Calculated properties

Sn₂CSi₅ (space group Cmm2) was studied in PBEsol, where its mass per unit volume equals 4.006 g/cm3, its ⟨d_NN⟩ equals 2.203 Å, its lattice parameter along the a axis equals 7.606 Å, its lattice parameter b equals 7.743 Å, its unit-cell parameter c equals 5.488 Å and its average nearest-neighbor distance at the 4-coordinate C site equals 2.134 Å.